DFT results

Calculations on CuAu-ordered Ga2SbAs ((001) plane strained biaxially by +1%) with PET-OMat-S (machine-learned potential) yield an elastic strain energy of 1.422 meV atom⁻¹ and a mean biaxial stress (tension positive) of 0.831 GPa. Calculations on Ba1 O6 Sr1 Ti1 Zr1 [#216] ((001) plane strained biaxially by +1%) with MACE-MPA-0 (machine-learned potential) yield an elastic strain energy of 2.652 meV atom⁻¹ and a mean biaxial stress (tension positive) of 3.002 GPa. With SevenNet-l3i5 (machine-learned potential), we obtain for Li2PtGa [F-43m] (-3% biaxial strain in the (110) plane) an elastic strain energy of 13.04 meV atom⁻¹ and a mean biaxial stress (tension positive) of -5.439 GPa. With LDA, we obtain for H1 Se1 Y1 [#187] (-2.4% [11-20] uniaxial strain) an elastic strain energy of 5.179 meV atom⁻¹ and a σ_uniaxial (tensile > 0) of -4.420 GPa. Calculations on Si7 Sn1 [#6] ((001) plane strained biaxially by -1%) with PBE yield an elastic strain energy of 2.013 meV atom⁻¹ and a mean biaxial stress (tension positive) of -1.486 GPa. With PBEsol, we obtain for β-silicon nitride [#176] ((0001) plane strained biaxially by +0.8%) an elastic strain energy of 2.199 meV atom⁻¹ and a mean biaxial stress (tension positive) of 4.348 GPa. With PET-OMAD-S (machine-learned potential), we obtain for Co2SSb2O [Pm] (+1.5% biaxial strain in the (010) plane) an elastic strain energy of 3.844 meV atom⁻¹ and a mean biaxial stress (tension positive) of 2.709 GPa. Calculations on Hf1 S1 Se1 [#10] ((100) plane strained biaxially by +3%) with LDA yield an elastic strain energy of 17.45 meV atom⁻¹ and a mean biaxial stress (tension positive) of 4.355 GPa. With PET-OMat-S+D3(BJ) (machine-learned potential), we obtain for ScInAlN3 [Imm2] (-1% uniaxial strain along [100]) an elastic strain energy of 1.421 meV atom⁻¹ and a σ_uniaxial (tensile > 0) of -4.222 GPa. With PET-OMat-S (machine-learned potential), we obtain for Nb2CN [Imma] (+0.5% uniaxial strain along [100]) an elastic strain energy of 0.470 meV atom⁻¹ and a σ_uniaxial (tensile > 0) of 2.598 GPa. With PET-OMat-S+D3(BJ) (machine-learned potential), we obtain for HfZrSnS6 [P3m1] (+2.25% biaxial strain in the (0001) plane, other dimensions held) an elastic strain energy of 11.47 meV atom⁻¹ and a mean biaxial stress (tension positive) of 3.490 GPa. With PET-OMAD-S (machine-learned potential), we obtain for Ge3 Se2 Sn2 Te3 [#8] ((001) plane strained biaxially by -1.5%) an elastic strain energy of 3.001 meV atom⁻¹ and a mean biaxial stress (tension positive) of -1.159 GPa. With PET-OMat-S (machine-learned potential), we obtain for Ca1 Fe1 Mn1 P2 [#119] ((001) plane strained biaxially by +2%) an elastic strain energy of 9.154 meV atom⁻¹ and a mean biaxial stress (tension positive) of 4.846 GPa. With PBEsol, we obtain for HfZrN2F2 [P-4m2] (+1% uniaxial strain along [110]) an elastic strain energy of 1.308 meV atom⁻¹ and a σ_uniaxial (tensile > 0) of 4.150 GPa. Calculations on Cd2 S3 Se1 Zn2 [#156] ((0001) plane strained biaxially by +1.5%) with PBEsol yield an elastic strain energy of 2.891 meV atom⁻¹ and a mean biaxial stress (tension positive) of 1.512 GPa. Calculations on Al1 In1 O3 [#155] ((11-20) plane strained biaxially by -0.8%) with PBEsol yield an elastic strain energy of 1.522 meV atom⁻¹ and a mean biaxial stress (tension positive) of -2.655 GPa.